Calculated properties

At the B1WC level, a B(Ga) center (site 1 of 3) in rhombohedral ordered Ga₀.₃₇₅Al₀.₆₂₅P₀.₈₇₅As₀.₁₂₅ (R3m, rhombohedral) (substitution level 1/9) shows a calculated widest gap near the Fermi level of 2.149 eV and a calculated gap between filled and empty levels of 2.149 eV.
At the MACE-MPA-0 (machine-learned potential) level, tetragonal HfTiTaPd (P4mm, tetragonal) shows a lowest optical phonon at the zone centre (negative if imaginary) of 109.5 cm⁻¹.
At the HSE06 level, a slab model of the (110) surface of GdHg (approximately 13 Å thick, with Mn on the outermost Gd sites) shows a calculated band gap of 0.00 eV.
According to RS-DDH, a neutral V(Al) center in monoclinic ordered CuIn₀.₅Al₀.₅SSe (C2, monoclinic) (periodic cell with 32 atoms) (remark: doubtful: a hybrid seldom loses a moment, so this one has probably kept a false state from its start) has a calculated widest gap near the Fermi level of 1.168 eV, a calculated gap between filled and empty levels of 0.000 eV, a net spin moment of the cell of 0.000 μB and a largest spin moment on one atom of 0.000 μB.
At the GGA-PBEsol level, a (010)-oriented surface of orthorhombic NaO (sodium peroxide) (Immm, orthorhombic) (film 9.7 angstroms in thickness) shows an electron affinity of 2.14 eV.
At the OFR2 level, L12 Ni₃Fe shows a density of states within about 0.4 eV of the Fermi level of 0.779 states/eV per atom, a spin polarisation near the Fermi level of -60.79 % and a largest spin moment on one atom of 2.922 μB. When it is measured, the ordered moment is 2.97 μB (Cu3Au type (L1_2), for Fe, 298 K, neutron diffraction and magnetization).
At the PET-OMat-S (machine-learned potential) level, the (10-11) surface of HfCo6Si6 (P6/mmm) (11.0 Å film) shows a surface energy of 1.99 J/m2.
At the GGA-PBEsol level, rhombohedral CuGaSn₂O₆ (R3, rhombohedral) shows a density of states within about 0.4 eV of the Fermi level of 0.608 states/eV per atom.